Simulation summary

Q: What does r2SCAN-L give for the (11-20) surface plane of sodium silver iodide (Na4AgI5) (R-3m) (film thickness 4.5 Å) (remark: doubtful: it includes the strain energy of another functional's geometry)?
A: The surface energy is 0.2 J/m².

Q: What does HSE06 give for an As substitutional on N in wurtzite boron nitride (on 1 of 36 sublattice sites)?
A: The calculated widest gap near the Fermi level is 5.313 eV and the calculated gap between filled and empty levels is 5.313 eV.
Experimentally, undoped BN (hexagonal, P63/mmc) has a band gap of 5.8 eV (direct).

Q: What does r2SCAN-L give for a Cr substitutional on Nb in NbIr intermetallic (P4/mmm) (on 1 of 16 sublattice sites)?
A: The density of states within about 0.4 eV of the Fermi level is 0.774 states/eV per atom.

Q: What does PBEsol give for a neutral Ba interstitial in Ba2Sr3Ca4 (C2/m) (36-atom cell, from the pure elements)?
A: The formation energy is 1.4 eV.

Q: What does PBEsol give for the (010) surface plane of magnesium yttrium telluride (MgY2Te4) (C2/m) (film thickness 8.5 Å)?
A: The ionization energy is 5.6 eV.

Task: estimate the r²SCAN result for indium aluminum gallium fluoride (In4AlGaF12) (C2/m).
Answer: volume 14 Å³ per atom

Task: estimate the PBEsol result for magnesium zinc molybdenum oxide (Mg3ZnMo4O16) (C2).
Answer: formation energy -2.3 eV per atom

Task: estimate the PBEsol+DMFT result for substitutional Hf in face-centered cubic cobalt metal (on 1 of 27 sublattice sites).
Answer: largest lasting moment of a d shell in the paramagnet 0.862 μB and largest instantaneous moment of a d shell 1.657 μB